compound	space group	functional	volume [Å³/atom]
InGaB2As3Sb	P1	MACE-MPA-0 (machine-learned potential)	20.6
Mg4Sc5Ni	P4/mmm	DFT (PBEsol)	21.3
Fe6Ga2B	P-62m	PET-OMat-S (machine-learned potential)	11.5
Ta4V4Ga3Ge	P2/m	HSE06 hybrid DFT	15.0